Simulation summary

We ran r²SCAN on Ag₅Pt (P-6m2) and found that its ρ × λ parallel to the c axis is 16.54 10⁻¹⁶ Ω m².

When AuSn2In (I4/mmm) is calculated with GGA-PBEsol, the ρ × λ parallel to the c axis is 8.841 10⁻¹⁶ Ω m².

We ran r²SCAN on InY₂CaO (P4/mmm) and found that its ρ × λ parallel to the c axis is 38.22 10⁻¹⁶ Ω m².

We ran r²SCAN on Hf₂Ge (I4/mcm) and found that its ρ × λ parallel to the c axis is 10.61 10⁻¹⁶ Ω m².

We ran r²SCAN on LaZn₂As₂ (P-3m1) and found that its ρ × λ parallel to the c axis is 120.7 10⁻¹⁶ Ω m².

When Ru₂BaGeAs (I4mm) is calculated with r²SCAN, the ρ × λ parallel to the c axis is 14.27 10⁻¹⁶ Ω m².

When Cu₃WMg₂ (P4/mmm) is calculated with GGA-PBEsol, the ρ × λ parallel to the c axis is 11.41 10⁻¹⁶ Ω m².

We ran GGA-PBEsol on Al₂AgNiRu (I4mm) (+0.75% biaxial strain in the (001) plane) and found that its ρ × λ parallel to the c axis is 15.59 10⁻¹⁶ Ω m², its strain energy per atom is 1.151 meV/atom and its mean in-plane normal stress in the tension-positive convention is 1.770 GPa.

When ZnMg₂Ba₃ (P4/mmm) is calculated with r²SCAN, the ρ × λ parallel to the c axis is 21.03 10⁻¹⁶ Ω m².

We ran r²SCAN on SnInAg (R-3m) and found that its ρ × λ parallel to the c axis is 10.83 10⁻¹⁶ Ω m².

When ZnPdLaGe₂ (I-4m2) is calculated with r²SCAN, the ρ × λ parallel to the c axis is 23.19 10⁻¹⁶ Ω m².

When GaAlNAs (P3m1) is calculated with GGA-PBEsol, the ρ × λ parallel to the c axis is 78.46 10⁻¹⁶ Ω m² and the mean Fermi velocity ⟨vF⟩ is 3.959 10⁵ m/s.

When Ru₃WSi₂ (P4/mmm) is calculated with r²SCAN, the ρ × λ parallel to the c axis is 26.77 10⁻¹⁶ Ω m².

We ran r²SCAN on LaY4Cu (P4/mmm) (on the lattice of LaY4Ag) and found that its ρ × λ parallel to the c axis is 18.37 10⁻¹⁶ Ω m².

When GeSiC (P3m1) (at 6 GPa) is calculated with GGA-PBEsol, the ρ × λ parallel to the c axis is 16.99 10⁻¹⁶ Ω m².

When Pt₃YGe (P4mm) is calculated with r²SCAN, the ρ × λ parallel to the c axis is 10.77 10⁻¹⁶ Ω m².